Calculated properties

Formula, System, Theory, Remark, Minimum interatomic distance between Al of the adsorbed molecule and C of the inhibitor layer [Å], "Δz of the precursor's Al from the undisturbed layer's top heavy atom, positive above it [Å]", Total Bader charge of the adsorbed molecule [e]
amorphous SiO₂ surface with an OH density of 4.1 nm⁻², "isopropoxodimethylaluminium adsorbed on a full inhibitor layer of (dimethylamino)trimethylsilane (bound by SiMe3(NMe2) + H* → SiC3H9* + C2H7N; 2.8 per nm²), supercell area of 1.45 nm²", r2SCAN+rVV10, one patch of a glass that a learned potential made; the slab has a lower form, 2.76, -0.1, 0.01